Within r²SCAN with HSE06 band edges, W/BAs (110) (remark: this method failed a lab check: a barrier's change between two contacts on one III–V crystal; this method failed a lab check: a barrier's change between two nitrides or other such compounds on Si or Ge) is found to have a Schottky barrier to the conduction band of 1.33 eV and a Schottky barrier to the valence band of 0.43 eV.
MoIr on AlGaN2(000-1) was studied in r²SCAN with HSE06 band edges (remark: this method failed its lab check), where its Schottky barrier to the conduction band equals 2.09 eV and its Schottky barrier to the valence band equals 2.09 eV.
Within r²SCAN+rVV10 with HSE06 band edges, Pt(001) on Hf-ended SrHfO3(010) (orthorhombic perovskite structure) is found to have a Schottky barrier to the conduction band of 3.24 eV.
Within r²SCAN+rVV10 with HSE06 band edges, I4/mcm Hf2Ge(101) on I4/mmm Ba4Sb2O(001) (remark: this method failed a lab check: a barrier's change between two metals on one substrate) is found to have a Schottky barrier to the conduction band of 0.10 eV and a Schottky barrier to the valence band of 0.86 eV.
Pt substituting for Co at the CoSi$_{2}$(001)/Si$_{0.5}$Ge$_{0.5}$(001) interface (2D concentration of 1.62×10¹⁴ atoms per cm²) was studied in HSE06 (remark: an idealized interface; the same calculation in r2SCAN failed its lab check), where its Φ$_{Bn}$ equals 0.44 eV and its p-type Schottky barrier height equals 0.49 eV.
I41/amd Mo2N(001) on F-43m CdS(100) was studied in r²SCAN+rVV10 with HSE06 band edges (remark: this method failed a lab check: a barrier's change between two metals on one substrate), where its Schottky barrier to the conduction band equals 0.45 eV and its Schottky barrier to the valence band equals 1.66 eV.
Within r²SCAN+rVV10 with HSE06 band edges, a Ti$_{3}$AlC (110) [Pm$\bar{3}$m]/CdSiAs$_{2}$ (101) [I$\bar{4}$2d] stack (remark: this method failed a lab check: a barrier's change between two metals on one substrate) is found to have a Schottky barrier to the conduction band of 0.79 eV and a Schottky barrier to the valence band of 0.66 eV.
When Na on Si is measured, the Schottky barrier for electrons is 0.43 eV (300 K, n-type). Na on Si(110) was studied in r²SCAN with HSE06 band edges, where its Schottky barrier to the conduction band equals 0.69 eV and its Schottky barrier to the valence band equals 0.43 eV.